trititanium pentaoxide (C2/m) ((100)-plane biaxial strain: +1%, cell clamped out of plane) was studied in DFT-PBEsol, where its mean density of states in a window of roughly ±0.4 eV centred on E_F equals 0.393 states/eV per atom, its strain energy E_s equals 2.976 meV atom⁻¹ and its mean in-plane stress (negative in compression) equals 4.832 GPa.